DFT results

Compound, Symmetry, Method, Heat of formation [eV atom⁻¹]
tetragonal Ru2Ga3, #139, GGA-PBEsol, -0.3